Simulation summary

Na2SiSe3 (Cmc21)
functional: HSE06
longest Na bond length in the first coordination shell: 3.170 Å